Computed values

Fr2BaSrF6 (space group #225) / OFR2 / calculated band gap 5.62 eV
In5AlN4As2 (space group P3m1) / DFT (r2SCAN) (remark: without LO-TO splitting) / highest zone-center phonon 544 cm-1
AgAlSe2 (space group R-3m) / MACE-MPA-0 (machine-learned potential) (remark: without LO-TO splitting) / highest zone-center phonon 300 cm-1
PdIn2 (space group #140) / DFT (LDA) / density of states within about 0.4 eV of the Fermi level 0.391 states/eV per atom
BaCa2SiO5 (space group #111) / DFT (r2SCAN) / highest zone-centre vibration of the computed cell 921.5 cm⁻¹
AgAu5TaNbS8 (space group #115) / r2SCAN-L / hole mass (harmonic mean over directions) 0.589 m_e / energy of mixing from Ag6TaNbS8 and Au6TaNbS8 in the P-4m2 structure 1.869 meV/atom
K5NaO2Po (space group #123) / r2SCAN+D3(BJ)-ATM / formation energy -1.16 eV/atom
SrCaMgTeO6 (space group #8) / DFT (LDA) (remark: doubtful) / hole mass (harmonic mean over directions) 1.803 m_e